Calculated properties

PBEsol predicts that AlPd7Ge2(100) (I4/mmm) (film 6.0 angstroms in thickness) has an E_vac − EF of 4.78 eV. HLE17 predicts that a film with its surfaces parallel to the (10-11) planes of Zn2LaAs2 (about 10 Å thick, orientation given in the ordered crystal's axes, with gallium in place of the outermost zinc) has an E_vac − EF of 4.18 eV. BLYP+D3(BJ) predicts that CN(010) (Pnnm) (film 15.8 angstroms in thickness) (remark: doubtful) has an E_vac − EF of 3.93 eV. TM predicts that the (0001) surface of Pt (P63/mmc) (11.5 Å film) has an E_vac − EF of 5.81 eV. Measurements on Pt (phase not stated) find a work function of 5.65 eV (clean surface in vacuum).